Calculated properties

crystal	space group	method	remark	energy of mixing from Sc2BiO2 and In2BiO2 in the I4/mmm structure [meV/atom]
Bi<sub>2</sub>In<sub>3</sub>ScO<sub>4</sub>	No. 38	LDA	doubtful: the cell and its end members may not have kept one structure	10.49